First-principles data

We ran r2SCAN ΔSCF on r2SCAN+rVV10 geometries on a C atom (in C2H5Zn; bonded to 2 H, C and Zn) of the adsorbed product of the step O-SiMe3* + ZnEt2 → O-ZnEt* + SiMe3Et (earlier: SiMe3(NMe2) binds at O-H and loses NMe2 as HNMe2) on α-cristobalite SiO2(101) with 4.9 single silanols per nm² (coverage 0.61 per nm²) (remark: not checked against measurements; the product may have lower forms) and found that its core-level C 1s binding-energy shift (relative to C bonded to 2 H, C and Zn in gaseous ZnEt2) is 0.24 eV, its initial-state part of the C 1s shift (relative to C bonded to 2 H, C and Zn in gaseous ZnEt2) is 0.86 eV and its final-state (screening) part of the C 1s shift (relative to C bonded to 2 H, C and Zn in gaseous ZnEt2) is -0.62 eV.